DFT results

## LiScNi$_6$C$_2$ (Fm$\bar{3}$m)
GGA-PBE results
formation energy per atom: -0.15 eV per atom

## K$_2$LiVO$_4$ (C2)
GGA-PBE results
formation energy per atom: -2.22 eV per atom

## TlInP$_2$Se$_6$ (P$\bar{1}$)
r2SCAN+rVV10 results
formation energy per atom: -0.37 eV per atom

## double perovskite Ba$_2$ZnMoO$_6$
r2SCAN+U results
formation energy per atom: -2.57 eV per atom

## K<sub>2</sub>RbOI (P4/mmm)
r²SCAN results
formation energy per atom: -1.39 eV per atom

## Hf$_4$C$_3$Br$_2$ (P$\bar{3}$m1)
r2SCAN+rVV10 results
formation energy per atom: -1.26 eV per atom

## ThV$_6$Sn$_6$ (P6/mmm)
r2SCAN+rVV10 results
formation energy per atom: -0.25 eV per atom

## Cs$_2$HgNiBr$_6$ (P$\bar{6}$m2)
r²SCAN results
formation energy per atom: -1.22 eV per atom

## Cs2MgHgF6 (Fm-3m)
r2SCAN+rVV10 results
formation energy per atom: -2.92 eV per atom

## KFe$_2$S$_3$ (Cmcm)
r²SCAN results
formation energy per atom: -0.91 eV per atom

## ZrPtSb (F-43m)
GGA-PBE results
formation energy per atom: -0.74 eV per atom

## Ba2CaUO6 (Fm-3m)
r2SCAN+U results
formation energy per atom: -3.37 eV per atom
lab value: Ba2CaUO6 (perovskite type): formation enthalpy -3295.8 kJ/mol, or -3.4159 eV/atom (298.15 K, solution calorimetry)

## Li3GaI6 (C2/m)
r2SCAN+rVV10 results
formation energy per atom: -1.01 eV per atom

## chromium difluoride (CrF$_2$) (P2$_1$/c)
r²SCAN results
formation energy per atom: -2.70 eV per atom
lab value: formation enthalpy -762 kJ/mol, or -2.63 eV/atom (298 K)

## LuPt2Si2 (C2/m)
r²SCAN results
formation energy per atom: -1.05 eV per atom

## WNiB (Pnma)
r²SCAN results
formation energy per atom: -0.37 eV per atom